DFT results

(0 1 0) IrSb<sub>2</sub> surface (space group P2<sub>1</sub>/c), 6.6 Å thin film / r2SCAN meta-GGA / VBM depth below vacuum 4.8 eV
Ga<sub>4</sub>La<sub>2</sub>SnZn<sub>3</sub> (space group C222), lutetium-on-lanthanum substitution, 1 of 6 replaced / r2SCAN meta-GGA / DOS near E<sub>F</sub> (about ±0.4 eV) 0.274 states/eV per atom
(1 0 1) CrRu<sub>5</sub>Si<sub>4</sub> surface (space group P4/mmm), 8.5 Å thin film / GGA-PBEsol (remark: not the ground state) / DOS near E<sub>F</sub> (about ±0.2 eV) 0.578 states/eV per atom / largest atomic spin magnetic moment 1.335 Bohr magnetons
AsIn<sub>3</sub>NSb (space group Cm) / HSEsol / DOS near E<sub>F</sub> (about ±0.4 eV) 0.132 states/eV per atom
TlGaO2 (space group Ima2), Mg substituting for Tl, 1 in 8 / HSE03 / theoretical largest energy gap near the Fermi level 1.857 eV / theoretical ε(lowest unoccupied) − ε(highest occupied) 0.494 eV / total spin magnetic moment of the cell 1 Bohr magnetons / largest atomic spin magnetic moment 0.092 Bohr magnetons
Cd<sub>3</sub>HgS<sub>2</sub>Te<sub>2</sub> (space group P3m1) / r2SCAN+D3(BJ) (remark: doubtful: it includes the strain energy of another functional's geometry) / formation energy from the elements -0.5 eV/atom
AlB<sub>2</sub>P<sub>2</sub>Sb (space group P3m1) / GGA-PBEsol / mean atomic volume 17 A^3/atom
(0 1 0) NbO<sub>4</sub>Y surface (space group P2/c), 10.8 Å thin film / EV93 / CBM depth below vacuum 3.2 eV